Simulation summary

DFT-HSE06 gives a neutral vacancy on the Cr sublattice (site 2 of 3) in pseudo-hollandite TlCr5S8 (supercell of 28 atoms) (remark: not the ground state; doubtful) a calculated largest spacing between adjacent energy levels near the Fermi level of 0.788 eV and a calculated E_LUMO − E_HOMO of 0.115 eV.
DFT (LDA) predicts that La3Pt2NiIn3 (10-10) [P-62m] (t_film = 6.6 Å) has a near-Fermi-level density of states (DOS, window half-width ≈ 0.2 eV) of 0.850 states/eV per atom.
DFT-r2SCAN predicts that Mn3FeC4 [Pmm2] has a near-Fermi-level density of states (DOS, window half-width ≈ 0.4 eV) of 0.580 states/eV per atom, a spin polarisation of the electronic states near the Fermi level of -9.50 %, a G_VRH of 67.15 GPa, a VRH Young's modulus of 174.1 GPa, a maximum site-projected spin moment of 2.444 μB and a νH of 0.296.
r²SCAN+SOC gives merenskyite (palladium ditelluride) a near-Fermi-level density of states (DOS, window half-width ≈ 0.4 eV) of 0.482 states/eV per atom.
r²SCAN+rVV10 predicts that Cu substituting for Zn (site 1 of 2) in Mg2CdZn2O5 [Imm2] (1 in 10) has a calculated largest spacing between adjacent energy levels near the Fermi level of 0.650 eV and a calculated E_LUMO − E_HOMO of 0.650 eV.
HISS predicts that Y2ScZn (1 1 0) [P4mm] (t_film = 4.8 Å) has a near-Fermi-level density of states (DOS, window half-width ≈ 0.2 eV) of 0.713 states/eV per atom.
DFT-HSE06 predicts that Ag substituting for Si in beta-Si3N4 [P63/m] (1 in 18) has a calculated largest spacing between adjacent energy levels near the Fermi level of 3.931 eV, a calculated E_LUMO − E_HOMO of 0.874 eV, a net magnetic moment of the simulation cell (spin only) of 3 μB and a maximum site-projected spin moment of 0.683 μB. In the lab, undoped Si3N4 (amorphous) shows a band gap of 5.0 eV (stoichiometric).
DFT-PBEsol predicts that MgRh2Al (1 1 0) [P4/mmm] (t_film = 6.4 Å) has a workfunction of 4.51 eV.
PBEsol+D3(BJ) predicts that a neutral vacancy on the Ga sublattice in Ga2Al [P4/mmm] (supercell of 54 atoms) has a near-Fermi-level density of states (DOS, window half-width ≈ 0.4 eV) of 0.400 states/eV per atom.
rMS-RPBEl gives SrCuNiP2 (1 0 0) [I-4m2] (t_film = 12.0 Å) a workfunction of 3.20 eV.
SOGGA predicts that Ru replacing Mo in CsMo3S3 [P63/m] (substitution level 1/12) has an energy of substitution of 1.48 eV.
DFT (LDA) gives trinickel aluminide [Pmmn] (remark: doubtful: it includes the strain energy of another functional's geometry) a ΔEf of -0.45 eV/atom. In experiments on Ni3Al (L1_2, Pm-3m), the formation enthalpy is -37.5 kcal/mol, or -0.407 eV/atom.
DFT-r2SCAN predicts that neutral Cr on the As site (next to 3 Cr and 6 Ti) in TiCrAs [P-62m] (27-atom cell, μi = μi(pure element)) has an E_form of 3.48 eV.
BLYP gives Bi replacing Zn in Mg2ZnS2Se [Cmc21] (substitution level 1/8) a net magnetic moment of the simulation cell (spin only) of 1 μB and a maximum site-projected spin moment of 0.538 μB.
DFT-HSE06 predicts that LaNi4In6 (0 0 1) [I-42m] (t_film = 9.5 Å) has a calculated bandgap of 0.00 eV.
PBEsol+D3(BJ) predicts that a sheet of CdI2 [P-3m1] (1 layer) has a VBM depth below vacuum of 6.36 eV.